With our DFT code (LDA, charged gate), we obtain for CCH|Si1Ge2Si1|NC at −2% strain with 19×10¹² electrons per cm² a Stark-induced change in the band gap of -45 meV, an applied gate bias of 3.87 V and a capacitive equivalent thickness of 1.88 nm.
Calculations on OsReHf2(311) (Fm-3m, no. 225) (another cut) with r2SCAN yield an E_surf of 2.8 J/m².
Calculations on AgSbF8 (P-1) with r2SCAN+rVV10 yield a ΔH_f of -1.9 eV/atom.
With HSE06 defect energies in mass action, we obtain for a 4H-SiC crystal grown at 2200 °C (anion share 1) with Al incorporated at 10^20.2 cm⁻³ a log10 of the hole concentration in cm⁻³ of 19.21, a log₁₀(compensating charge density/cm⁻³) of 17.26 and a supersaturation expressed as a chemical potential difference of -0.0959 eV.
Calculations on HgPd2Ac2 (Pmmn, no. 59) with r2SCAN+rVV10 yield a D_calc of 10.72 g/cm3, an E_hull (compound itself excluded from the hull) of 39 meV per atom, a cohesive energy of the solid of 4.23 eV/atom and a DOS(E_F) of 0.67 per eV per atom.
With r2SCAN, we obtain for BaHF (Pnma) a high-frequency dielectric constant ε_∞ (r2SCAN) of 3.11.
With r2SCAN, we obtain for MgAu8 (P-31m) a D_calc of 16.86 g/cm3, a cohesive energy of the solid of 3.36 eV/atom and a DOS(E_F) of 0.28 per eV per atom.
With VASP (RPBE), we obtain for Pd3Ag-covered Pt(111) subjected to −1.5% strain at T = 120 °C a lowest ΔE for place exchange with the second layer of 0.03 eV, a M–CO stretching frequency of atop CO of 444 cm⁻¹ and a ν(C–O) of atop CO of 2058 cm⁻¹.
Calculations on ZrCa2S4 (Imma, no. 74) with r2SCAN yield a net spin moment of 0.0 μ_B/atom.
With TASK, we obtain for hexagonal YAlO3 (P63/mmc) a computed E_g^dir − E_g (TASK) of 0.32 eV.
Calculations on indium hydroxide (In(OH)3) (Cc, no. 9) with r2SCAN yield a ΔH_f of -1.4 eV/atom. Measurements on In(OH)3 (Im-3) find a formation enthalpy of -895 kJ/mol (298 K).
Calculations on a neutral Si vacancy in BaHfSi3O9 (P-6c2) with r2SCAN yield a vacancy-induced change in total magnetic moment of 0.00 μ_B.
With HSE06, we obtain for UTeO6 (R-3, no. 148) a computed band gap of 3.1 eV.
With r2SCAN+rVV10, we obtain for Cd2PbF6 (P-31m, no. 162) a highest hole effective mass in any crystal direction of 1.39 m₀, a VB1–VB2 splitting at the VBM of 1.39 eV, a minimum interband spacing to the next-higher band over near-edge electron states of 2.98 eV and a smallest energy separation to the next band among states near the valence band maximum of 1.27 eV.
With r2SCAN, we obtain for AlMgH5 (C2/c, no. 15) an atomic volume of 9 Å³ per atom.
With r2SCAN+rVV10, we obtain for the (121) surface of ScAu4 (I4/m) an E_surf of 1.5 J/m².
With r2SCAN+rVV10, we obtain for InLiF4(010) (Pbcn, no. 60) (against: InP) a semilocal ionization energy of 9.48 eV and an electron affinity χ from a semilocal functional of 4.30 eV.
With the learned potential PET-MAD, at its own relaxed structure and not DFT's, we obtain for GeSiTe2 (P21/m, no. 11) a volume V after geometry optimisation with a machine-learned force field of 28.88 Å³ per atom, a formation energy from a machine learning potential at its own optimized geometries of 0.128 eV/atom and a ML-potential decomposition energy (negative if stable, all structures relaxed with the same potential) of 223 meV per atom.
Calculations on H|Si4|CN at −1% strain with 15×10¹² electrons per cm² with Quantum ESPRESSO (PBE, charged gate) yield a Stark-induced change in the band gap of -47 meV.
Calculations on Ga2BeBr4 (P212121, no. 19) with r2SCAN+rVV10 yield a ΔH_f of -0.8 eV/atom.
Calculations on TlSbO2 (C2/m, no. 12) with r2SCAN+rVV10 yield a D_calc of 7.42 g/cm3 and a cohesive energy of the solid of 3.92 eV/atom.
Calculations on the TiN/HfO2 (2.35 nm)/SiO2 (0.4 nm) stack with 1 Sc and 2 Zr in the cap plane, 3 vacancies in the oxygen plane, 4 vacancies in the contact plane and 1 C in the second plane with PBEsol interface line-up with HSE06 oxide band edges yield a Φ_m,eff of 4.74 eV.
Calculations on PbScBa (I4/mmm, no. 139) (face: (0 0 1)) with r2SCAN+rVV10 yield a weighted surface energy γ̄ (Wulff shape) of 0.60 J/m², a relative area of the most exposed facet family in the Wulff construction of 50 %, a flatness of the Wulff construction of 2.39, an elongation ratio of the Wulff shape of 1, a Wadell sphericity of the Wulff polyhedron of 0.80 and a formation energy of a 5 nm nanoparticle of -0.417 eV/atom.
With r2SCAN, we obtain for Cs3As5O9 (P31m, no. 157) a D_calc of 3.95 g/cm3, an E_hull (compound itself excluded from the hull) of -24 meV per atom and a cohesive energy of the solid of 4.01 eV/atom.
Calculations on Ca2PN3 (Cmce, no. 64) with r2SCAN yield a net spin moment of 0.0 μ_B/atom.
With PBEsol, we obtain for W2Sc (Fd-3m, no. 227) an atomic volume of 18 Å³ per atom.
Calculations on CsLiSO4 (Pnma) with r2SCAN yield a D_calc of 3.47 g/cm3, an E_hull (compound itself excluded from the hull) of -16 meV per atom and a cohesive energy of the solid of 4.43 eV/atom.
Calculations on Pb3O2I2(001) (C2/m, no. 12) with r2SCAN+rVV10 yield an E_surf of 0.2 J/m².
Calculations on Si: the Si(001) surface with 3 O and 1 H added, structure da7dd7 with our DFT code (PBEsol) yield an energy relative to the starting structure of -0.32 eV.
Calculations on the Ir3Zn overlayer on Os/Ir(111) (+2% strain, 210 °C) with RPBE yield a centre of gravity of the d band of -1.96 eV, a lowest ΔE for place exchange with the second layer of 0.60 eV and an adsorption energy per adsorbed CO of -1.83 eV.
With r2SCAN, we obtain for AuPtSr2(111) (Fm-3m, no. 225) a WF of 2.8 eV.
With PBEsol, we obtain for 1.55 µm of Al3GaSb4, doped to 1e15 cm⁻³ an energy above the parent binary compounds of 3.1 meV per atom.